At the rev-vdW-DF2//r2SCAN+rVV10 level, acetylacetone (enol) adsorbed on InP(100)-(2×2), ending in P dimers with one H each (molecularly adsorbed at 0.72 per nm²) (remark: not checked against measurements) shows an E_ads (negative for stable adsorption) of -0.74 eV. According to HSE06, a vanadium atom occupying a boron lattice site in BN (boron nitride) (F-43m, No. 216) (total spin moment of 0 μB in the +2 charge state and 1 μB in the +1 charge state) has a (+2/+1) double donor level above the valence band of 0.24 eV and a (+2/+1) double donor level below the conduction band of 5.55 eV. According to HSE06 on r2SCAN+rVV10 geometries, ZrO2 + 9.38 at.% Ga + 9.38 at.% V (cation basis), orthorhombic Pbca, antipolar (fully relaxed Zr26Ga3V3O64 supercell, one special quasi-random structure) (remark: not checked against measurements; the polar phase is strongly distorted) has an energy relative to the polar orthorhombic Pca2_1 phase of 64.5 meV per formula unit. According to PBEsol ΔSCF on HSE06 geometries, a Hf atom (bonded to 6 O at 2.05 to 2.32 Å and 1 Si at 2.82 Å; 1.9 Å from the defect's centre; 1.0 Å into the monoclinic HfO2 from the interface) at an O vacancy (charge 0; 0.6 Å into the amorphous SiO2 from the interface) in a stack of HfO2 (monoclinic, (001) orientation) on SiO2 (amorphous) (remark: atoms' shifts narrowly missed their lab check; one small model of the interface; the frozen core made Hf's shifts 21% too large in test molecules) has an E_B(Hf 4f, with defect) − E_B(Hf 4f, same atom without defect) of -0.02 eV, a contribution of initial-state effects to the hafnium 4f XPS shift compared with the same atom without the defect of 0.28 eV and a final-state contribution to the Hf 4f core-level shift relative to the same atom without the defect of -0.30 eV. At the ωB97X-D3(BJ) level, the gas-phase ligand-exchange reaction TiH2I2 + AlH3 → TiH3I + AlH2I shows an interatomic distance R(Ti-H) of the newly created bond in the first product of 1.68 Å, a Mayer bond index for the Ti-H bond formed in the first product of 0.97, a q_Ti (Hirshfeld, product 1) of 0.46 e, an interatomic distance R(Al-I) of the newly created bond in the second product of 2.45 Å, a Mayer bond order between the newly bonded Al and I atoms in the second product of 1.20 and a net charge on Al in the second product from Hirshfeld population analysis of 0.46 e. According to harmonic transition-state theory on RPBE//rev-vdW-DF2, the reaction RuCl4* + AlH3* → AlH3Cl* + RuCl3* on Al/Ru-terminated RuAl(110) (remark: only an estimate, as no saddle converged; further bonds break past the saddle) has a log10 of the forward rate constant in site⁻¹ s⁻¹ at 200 °C and unit coverages of -0.2, a log10 of the forward rate constant in site⁻¹ s⁻¹ at 300 °C and unit coverages of 2.1, a log10 of the forward rate constant in site⁻¹ s⁻¹ at 400 °C and unit coverages of 3.7 and a log10 of the backward rate constant in site⁻¹ s⁻¹ at 300 °C and unit coverages of 6.1. According to r²SCAN, Ni substituting for Cu at the (211) twin boundary in θ-CuAl2 (substituting for Cu 2.8 Å from the boundary plane, one solute atom per 0.74 nm²) (remark: not checked against measurements) has a solute segregation energy, referenced to a substitutional site in bulk CuAl2 (negative values favour segregation) of -0.13 eV. At the rev-vdW-DF2 level, the band of the C-C stretch of CH3 bonded to C (mixed with the rock of CH3 bonded to C; the higher in wavenumber of 2 such; 2 modes per cell) at the reacting site after the step O-H* + Hf(OEt)4 → O-Hf(OEt)3* + EtOH on low-cristobalite SiO2(101) (single-silanol coverage: 4.9 nm⁻²) (cell area 1.6 nm²) (remark: the product may have lower forms) shows an average length of the stretching bonds of 1.521 Å. According to rev-vdW-DF2, the reaction Ir(hfac)(CO)2* → Ir(hfac)(CO)* + CO* on Ir(111) precovered with 5.6 CO per nm² (1.61 nm² cell, hfac: hexafluoroacetylacetonate) has an Ir-C bond length in the transition state (breaking bond) of 2.83 Å, a magnitude of the TS imaginary frequency with the slab atoms held fixed of 127 1/cm, a total net Bader charge of the adsorbed species in the TS geometry of -0.64 e and a zero-point energy correction to the forward activation energy of -0.01 eV. According to DD-PBE0 on HSE06 geometries, Mg on Hf's site next to interstitial Li in monoclinic HfO2 (P21/c) (charge 0, spin 1/2, about C1 symmetry) (remark: this charge is never the stable one) has a total spin population on the Hf atoms of -0.03 electrons, a total spin population on the Li atoms of 0.00 electrons, a total spin population on the Mg atoms of 0.00 electrons and a total spin population on the O atoms of 1.03 electrons. At the LDA on r2SCAN+rVV10 geometries level, a polar tetragonal (P4mm) PbZr0.5Ti0.5O3(001) slab between the (001) faces of two short-circuited vanadium electrodes (16 cation planes thick, ending in (Zr,Ti)O2 below and PbO above, ordered alloy, bcc V strained to fit the film, single domain, at the top electrode) (remark: the same calculation in r2SCAN+rVV10 missed its lab check; the electrode is strained by up to 5.3%; a band edge is near the Fermi level in r2SCAN+rVV10, so carriers may spill into the film; an interface reacted; carriers spilled into the film in r2SCAN+rVV10, so barriers and fields reflect a pinned band edge, not the interface; includes any change in the interface's bonding) shows a switching-induced shift of the electron injection barrier (P away from minus toward the electrode) of 0.52 eV. According to r2SCAN+rVV10, the reaction GeH3Cl(g) → GeH3* + Cl* (dissociative adsorption) at two neighbouring rebonded atoms at a step's foot (bare Si and bare Si) on otherwise H-passivated Si(001)-2×1 surface with rebonded SB steps (4.73 nm² surface cell) has a ΔZPE‡ (transition state minus adsorbed state) of -0.02 eV, a zero-point energy correction to the transition-state energy relative to the separated reactants of -0.01 eV, a zero-point correction to E_ads before reaction of 0.01 eV and a zero-point vibrational contribution to the energy of reaction, with the separated reactants as the zero of energy and the product as the final state of 0.02 eV.